With r²SCAN+rVV10, we obtain for the TaNiGe (001) surface (Pnma) (14.2 Å slab) a surface energy of 2.93 J/m².